Crystal  Case  Theory  Remark  EB(W 4f7/2) (EF = 0, calibrated to one experimental line) [eV]  W 4f7/2 chemical shift referenced to the substrate's own W 4f7/2 line [eV]  W 4f7/2 XPS shift due to initial-state effects, measured from the substrate's own peak [eV]  W 4f7/2 XPS shift due to final-state effects, measured from the substrate's own peak [eV]
bare W(110)  surface W atom (bonded to H and 10 W, and to C of the adsorbate; level with the adsorbate-free surface's top heavy atom) beside reacted Ta(NMe2)5 (split into C8H24N4Ta (on W) and C2H6N (on W)), coverage 0.88 per nm²  r²SCAN ΔSCF on r²SCAN+rVV10 geometries  its lab check passed, but had no case like this; other products may be lower  31.17  -0.22  -0.07  -0.15